First-principles data

- Au2InSn, slab model of the (100) surface, approximately 8 Å in thickness, {11-20}-oriented in the parent hexagonal frame, silver in place of the outermost indium: HSE06 electronic density of states near the Fermi level (within about 0.2 eV) 0.288 states/eV per atom
- Sc5Ag4Zn (space group P4/mmm), (101) facet, 6.6 Å thin film: HSE06 (remark: doubtful) electronic density of states near the Fermi level (within about 0.2 eV) 0.441 states/eV per atom
- Mg4Cu5Zn (space group P4/mmm), (110) facet, 8.7 Å thin film: r²SCAN electronic density of states near the Fermi level (within about 0.2 eV) 0.369 states/eV per atom
- YPdZn (space group P-62m), (10-10) facet, 12.5 Å thin film: r2SCAN+D3(BJ) electronic density of states near the Fermi level (within about 0.2 eV) 0.732 states/eV per atom
- ZrAuAl2, slab model of the (001) surface, ~13 Å thick, indexed on the ordered crystal's axes, outermost Al replaced by Sn: r²SCAN electronic density of states near the Fermi level (within about 0.2 eV) 0.481 states/eV per atom
- VPd (space group P4/nmm): HSE06 electronic density of states near the Fermi level (within about 0.2 eV) 0.761 states/eV per atom
- L21 HfPd2Al, (110) facet, 6.7 Å thin film: PBEsol electronic density of states near the Fermi level (within about 0.2 eV) 0.456 states/eV per atom
- ZrTa2Al4 (space group I4/mmm): mTASK electronic density of states near the Fermi level (within about 0.2 eV) 0.249 states/eV per atom
- Sc3In2Se6 (space group C2/m), (010) facet, 5.8 Å thin film: PBEsol electronic density of states near the Fermi level (within about 0.2 eV) 0.754 states/eV per atom
- Hf2Co2In (space group P4/mbm): LDA electronic density of states near the Fermi level (within about 0.2 eV) 0.851 states/eV per atom
- Au2AgZn (space group P4/mmm), (110) surface, 4.2 Å film: WC (remark: doubtful) electronic density of states near the Fermi level (within about 0.2 eV) 0.230 states/eV per atom
- Mg5Bi (space group R32), (10-10) surface, 9.6 Å film: PBEsol electronic density of states near the Fermi level (within about 0.2 eV) 0.514 states/eV per atom